Calculations on SiHI2 adsorbed on Si-terminated TaSi2(10-12) precovered with 9.2 Cl per nm² (1.53 nm² cell) with RPBE//rev-vdW-DF2 (remark: the same calculation in rev-vdW-DF2 missed its lab check on clean surfaces; the surface itself rearranges; the layer rearranges into a higher form than its reference, and a lower one may exist; an adsorbed state may be short-lived; the layer has a lower arrangement that the search missed; may include a further rebuilding of the surface; the layer is metastable) yield a change in adsorption energy from the clean surface (positive if weaker) of 2.25 eV.